Q: What does r2SCAN+rVV10 give for the ligand transfer F* + AlCl(CH3)2 → Cl* + AlF(CH3)2, which hands Cl to a top Hf atom (originally bonded to 6 F) on (-111) HfF4 (1.78 nm² cell)?
A: The chlorine-hafnium distance in the transition-state geometry, for the bond that forms is 2.42 Å, the aluminum-fluorine distance in the transition-state geometry, for the bond that forms is 1.78 Å, the Al-Cl separation at the saddle point (bond broken in the reaction) is 2.67 Å, the F-Hf separation at the saddle point (bond broken in the reaction) is 2.11 Å and the lower-bound estimate of the imaginary harmonic frequency at the transition state is 107 cm⁻¹.

Q: What does r2SCAN+rVV10 give for the ligand transfer O* + COCl2 → O-COCl* + Cl*, which hands Cl to a top Hf atom (originally bonded to 6 O) on unmodified (-111) face of monoclinic-phase HfO2 (1.31 nm² cell) (remark: the saddle may be that of another motion)?
A: The chlorine-hafnium distance in the transition-state geometry, for the bond that forms is 3.35 Å, the carbon-oxygen distance in the transition-state geometry, for the bond that forms is 2.32 Å, the C-Cl separation at the saddle point (bond broken in the reaction) is 1.75 Å and the lower-bound estimate of the imaginary harmonic frequency at the transition state is 99 cm⁻¹.